Computed values

Al$_6$PtBa [#44], neutral Ba monovacancy (V$_{\mathrm{Ba}}$), Ba-rich by r²SCAN -> defect formation energy 3.10 eV
Ag3CdIn [P21/m] by r²SCAN -> E$_f$ -0.05 eV atom⁻¹
MgCaSrTeO$_6$ (010) surface [#7] by r²SCAN -> ionization potential 6.29 eV
Tc$_2$NbTa [#225] by r²SCAN -> ρ 12.20 g/cm3, signed distance to the hull of all other phases (positive above) 1 meV per atom, E$_{coh}$ per atom 7.23 eV atom⁻¹, N(E$_F$) 0.28 per eV per atom
TeS2 [R-3m] by evGW0 from r²SCAN -> lowest direct quasiparticle bandgap at the evGW₀ level 0.80 eV
NbHf$_2$B$_6$ [#191] by r²SCAN -> calculated E$_g$ 0.00 eV
CdHg$_2$Te$_3$ [#9], O interstitial defect (O$_{\mathrm{i}}$) by the study of a defect (r²SCAN+rVV10, against HSE06's band edges) -> E$_f$(defect) at E$_F$ = (E$_V$ + E$_C$)/2 for the most favorable chemical potentials 1.58 eV, midgap interstitial formation energy E$_{form}$ relative to the elemental phase -0.23 eV
ZnBi$_2$O$_5$ [#61] by r²SCAN -> calculated E$_g$ 0.74 eV
InSr$_3$P$_3$ (100) surface [#62] by r²SCAN -> ionization potential 3.09 eV
Nd$_5$Se$_4$ [#166] by r²SCAN (remark: 4f moments left out; the magnetic order is undecided) -> magnetization M 0.08 μ_B/atom
Sr7Ti6Ir2VO24 [P1] by HSE (remark: the magnetic order is undecided) -> magnetization M 0.03 μ_B/atom
Ni$_5$RbAs$_3$ [#63] by r²SCAN -> K$_0$ 112 GPa
ZnMn$_2$N [#63] by r²SCAN -> E$_f$ -0.39 eV atom⁻¹
NiHf$_{36}$ [#164], no spin by r²SCAN -> ρ 13.11 g/cm3, E$_{coh}$ per atom 6.28 eV atom⁻¹, N(E$_F$) 0.87 per eV per atom
V$_3$Sr$_4$O$_{10}$ [#139] by r²SCAN, with faces that a learned potential relaxed and DFT didn't -> E$_{form}$ of a 5 nm particle from MLFF-relaxed slabs not re-relaxed in DFT -2.935 eV atom⁻¹
Al$_2$CuAgSe$_4$ [#82] by the study of doping limits (r²SCAN, against HSE06's band edges) -> p-type pinning level E$_{pin}$ − E$_{VBM}$ -0.11 eV, n-type doping limit (E$_{CBM}$ − E$_F$) 1.04 eV, larger of the n-type and p-type doping limits 1.04 eV
Sn$_7$Ga$_8$FeF$_{40}$ [#5] by HSE -> calculated E$_g$ 4.39 eV
Gd$_6$Cs$_2$N$_2$Te$_7$ [#12] by r²SCAN+rVV10 -> volume 33.2 Å^3/atom
La8Hf15CoIr16 [P-4m2] by r²SCAN -> K$_0$ 136 GPa
LaMoO4 [C2/c] by HSE -> volume 13.7 Å^3/atom
FeTi2O5 [C2/c] by r²SCAN -> ρ 4.54 g/cm3, signed distance to the hull of all other phases (positive above) 29 meV per atom, E$_{coh}$ per atom 6.35 eV atom⁻¹
NiMgGeO$_4$ [#62], neutral O monovacancy (V$_{\mathrm{O}}$) by r²SCAN+U -> change in total supercell magnetisation on introducing a vacancy 0.00 μ_B
PdFeF$_6$ (02$\bar{2}$1) surface [#148] by r²SCAN+U -> surface energy 0.61 J/m^2
Ti2FeCoSb2 [R3m], (11-20) surface by r²SCAN -> surface energy 1.65 J/m^2
Hf$_4$GeC$_2$ (130) surface [#63] by r²SCAN+rVV10 -> surface energy 2.06 J/m^2
Ir$_5$Ru$_2$ (0001) surface [#166] by r²SCAN -> O adsorption energy (r2SCAN) 0.61 eV, r²SCAN adsorption energy of CO -2.17 eV, difference in adsorption energy (O minus CO) at the r2SCAN level 2.784 eV
MoW$_2$Ti$_3$B$_4$ [#38] by r²SCAN -> ρ 9.48 g/cm3, signed distance to the hull of all other phases (positive above) 31 meV per atom, E$_{coh}$ per atom 6.73 eV atom⁻¹, N(E$_F$) 0.26 per eV per atom
AsSO4F3 [P212121] by HSE06+D3 -> calculated E$_g$ (direct) 5.42 eV, ρ 3.34 g/cm3, signed distance to the hull of all other phases (positive above) -8 meV per atom
GaAl2P3 [Cc] by r²SCAN -> high-frequency dielectric constant ε$_∞$ (r2SCAN) 8.05
LaMg6Ge2 [P4/mmm], (113) surface by r²SCAN -> surface energy 0.79 J/m^2
YAlSe3 [Pm] by the study of doping limits (r²SCAN, against HSE06's band edges) -> n-type doping limit (E$_{CBM}$ − E$_F$) -0.13 eV, p-type pinning level E$_{pin}$ − E$_{VBM}$ 0.33 eV, lower of the n-type and p-type doping limits -0.13 eV
AlCo$_4$Mn$_3$ [#139] by r²SCAN+rVV10 -> magnetization M 1.50 μ_B/atom